Simulation summary

Crystal; Space group; Case; Theory; Remark; Result
PbY6Ge3Si4; P1; -1.5% biaxial strain in the (001) plane; MACE-MPA-0 (machine-learned potential); -; "E_strain 4.561 meV/atom; direction-averaged in-plane stress σ_ip (positive for tension) -2.210 GPa"
GaIn2P2As; Cm; -; PET-MAD-S 1.6 (machine-learned potential); -; incompressibility 65 GPa
RhSn2; I4/mcm; +1% biaxial strain in the (001) plane; MGGAC; -; density of states within about 0.2 eV of the Fermi energy 0.361 states/eV per atom
LaFeGa5; P4/mmm; -; HSE03; "not the ground state; doubtful"; density of states within about 0.2 eV of the Fermi energy 0.357 states/eV per atom